DFT results

(001) barium tellurate surface (P21/c), 6.8 Å thin film by sX-LDA -> calculated E_g (direct) 4.170 eV
Ca2LaBiO6 (R-3), (11-20) surface, 6.0 Å film by HISS+SOC -> calculated E_g (direct) 3.723 eV
Na3BrI2 (Immm), (010) surface, 9.4 Å film by HSE06 -> calculated E_g (direct) 4.557 eV
Sc4GeTe4 (C2/m), (110) surface, 11.3 Å film by LDA -> calculated E_g (direct) 0.373 eV
Sr6SeTe5 (C2/m) by GW (G0W0 from PBEsol) -> calculated E_g (direct) 3.316 eV
(100) RbSrSb surface (P4/nmm), 8.4 Å thin film by PBEsol -> calculated E_g (direct) 0.679 eV
(010) K2PbSeTe surface (P21/m), 11.3 Å thin film by PBEsol -> calculated E_g (direct) 1.445 eV
(010) CdGePAs surface (Cc), 8.2 Å thin film by HSE06 -> calculated E_g (direct) 1.467 eV